Computed values

| Compound | Case | Method | Remark | Shift in electron barrier height (positive if the EWF increases) [eV] |
|---|---|---|---|---|
| N vacancy in a stack of amorphous ZrO2 sandwiched between TiN(001) electrodes | in the electrode, 4.2 Å from interface 1, coordinated by 6 Ti, 8.6×10¹³ cm⁻² | DFT-HSE06 | one site in one model; the oxide holds a little charge at the Fermi level; only its sign was checked against measurements | -0.06 |
| Al-substituted Hf site in an a-HfO2 stack with TiN(001) electrodes on both sides and 5.2 more O per square nanometre | 3.1 Å from the electrode's outer plane at interface 1, in the amorphous HfO2, at a site bonded to 1 N + 7 O, 8.6×10¹³ per cm² | DFT-HSE06 | one site in one model; the defect moves or rebonds away from this site; includes a wider rearrangement of the stack; only its sign was checked against measurements | 0.07 |
| O vacancy in a stack of amorphous Al2O3 sandwiched between TiN(001) electrodes | mixed Al/Ti site (2 Al, 1 Ti), 2.0 Å from the electrode's outermost plane at interface 2, 8.6×10¹³ cm⁻² | DFT-r2SCAN | one site in one model; only its sign was checked against measurements | -0.01 |
| N on O's site in a stack of amorphous Al2O3 between Mo(110) electrodes with 6.2 more O per nm² | mixed Al/Mo site (1 Al, 3 Mo), 1.0 Å from the electrode's outermost plane at interface 1, 8.9×10¹³ cm⁻² | DFT-PBEsol | one site in one model; the defect moves or rebonds away from this site; includes a wider rearrangement of the stack; only its sign was checked against measurements | 0.13 |
| O interstitial in a Mo(110)/monoclinic HfO2(010)/Mo(110) stack | 1.5 Å from the outermost atomic plane of the electrode at interface 1, 9.4×10¹³ cm⁻² | DFT-HSE06 | one site in one model; only its sign was checked against measurements | 0.06 |
| interstitial O in a stack of orthorhombic Hf0.5Zr0.5O2 between TiN(111) electrodes | 1.4 Å from the outermost atomic plane of the electrode at interface 1, 6.3×10¹³ cm⁻² | DFT-HSE06 | one site in one model; the oxide holds a little charge at the Fermi level; run without spin; only its sign was checked against measurements | -0.02 |
| Hf site occupied by Al in a stack of amorphous HfO2 between two Ti3AlC(001) contacts | mixed Al/O site (1 Al, 5 O), 2.9 Å from the electrode's outermost plane at interface 1, 7.2×10¹³ cm⁻² | DFT-r2SCAN | one site in one model; includes a wider rearrangement of the stack; another form of the defect shifts it differently; the oxide holds a little charge at the Fermi level; only its sign was checked against measurements | -0.20 |
| O interstitial in a TaN(001)/monoclinic HfO2(001)/TaN(001) stack | electrode side of interface 1, 3.4 Å from the interface, 7.5×10¹³ /cm² | LAK | one site in one model; includes a wider rearrangement of the stack; only its sign was checked against measurements | -0.01 |
| W on Zr's site in a stack of orthorhombic Hf0.5Zr0.5O2 between W(001) electrodes with 6.0 more O per nm² | interface 1, 2.6 Å from the electrode's outer plane, site bound to 7 O, 7.5×10¹³ /cm² | DFT-PBEsol | one site in one model; only its sign was checked against measurements | -0.09 |
| an O vacancy in a stack of amorphous Al2O3 between W(110) electrodes with 6.2 more O per nm² | 3.6 Å from the electrode's outer plane at interface 2, in the amorphous Al2O3, at a site bonded to 3 Al, 8.8×10¹³ per cm² | DFT-r2SCAN | one site in one model; only metastable here; only its sign was checked against measurements | -0.11 |
| V_O defect in the W(110)–m-HfO2(010)–W(110) sandwich | mixed Hf/W site (1 Hf, 2 W), 1.7 Å from the electrode's outermost plane at interface 1, 9.4×10¹³ cm⁻² | LAK | one site in one model; only its sign was checked against measurements | 0.02 |
| N on O's site in a stack of amorphous Ta2O5 between TiN(001) electrodes | 2.1 Å from the electrode's outer plane at interface 1, at a site bonded to 2 Ta + 1 Ti, 8.6×10¹³ per cm² | LAK | one site in one model; the oxide holds a little charge at the Fermi level; only its sign was checked against measurements | 0.03 |